Computed values

Compound & Case & Theory & Remark & Electromechanical coupling kt² [%] \\
\hline
wurtzite GaN with Sc on 12.5% of the cation sites & stress-free, one quasi-random Ga42Sc6N48 cell & LDA & not checked against measurements & 3.5 \\
Sc-doped wurtzite GaN with Sc on 8.33% of cation sites & (0001) film, in-plane biaxial strain +2%, a single quasi-random Ga44Sc4N48 configuration & r2SCAN & not checked against measurements & 4.8 \\
wurtzite ZnO with 8.33% of the anions replaced by Se & Zn48O44Se4 supercell, zero stress & r2SCAN & not checked against measurements & 6.7 \\
wurtzite-type GaN with zinc substituted on 4.17% and titanium on 4.17% of the cation sites & zero stress, one Ga44Zn2Ti2N48 special quasirandom structure (SQS) & LDA & not checked against measurements & 1.8 \\
wurtzite-type AlN with boron substituted on 8.33% and lanthanum on 8.33% of the cation sites & zero stress, one Al40B4La4N48 special quasirandom structure (SQS) & r²SCAN+rVV10 & this method missed its lab check & 7.9 \\
wurtzite Al0.67Sc0.33N with Ca on 2.08% of the cation sites and Ti on 2.08% of the cation sites & stress-free, one quasi-random Al30Sc16TiCaN48 cell & r²SCAN+rVV10 & this method missed its lab check & 22.8 \\
La-doped wurtzite GaN with La on 16.7% of cation sites & (0001) film, in-plane biaxial strain -2%, a single quasi-random Ga40La8N48 configuration & r2SCAN & not checked against measurements & 0.8 \\
wurtzite AlN with Zn on 16.7% of the cation sites and Zr on 16.7% of the cation sites & (0001) film at +2% biaxial strain, one quasi-random Al32Zn8Zr8N48 cell & r2SCAN & the same calculation in r2SCAN+rVV10 missed its lab check & 18.2 \\
Y-doped wurtzite Al0.67Sc0.33N with Y on 8.33% of cation sites & (0001) film, in-plane biaxial strain 0%, a single quasi-random Al28Sc16Y4N48 configuration & PBEsol & the same calculation in r2SCAN+rVV10 missed its lab check & 25.4 \\
wurtzite AlN with Hf on 6.25% of the cation sites and compensating vacancies on 2.08% of the cation sites & (0001) film at +1% biaxial strain, one quasi-random Al44Hf3N48 cell & r²SCAN+rVV10 & this method missed its lab check & 12.4 \\
Cd-doped wurtzite ZnO with Cd on 25% of cation sites & (0001) film, in-plane biaxial strain +2%, a single quasi-random Zn36Cd12O48 configuration & LDA & not checked against measurements; the gap is narrow, which makes responses unsure & 15.0 \\
B-doped wurtzite AlN with B on 16.7% of cation sites & (0001) film, in-plane biaxial strain -1%, a single quasi-random Al40B8N48 configuration & PBEsol & the same calculation in r2SCAN+rVV10 missed its lab check; functionals disagree widely & 2.9 \\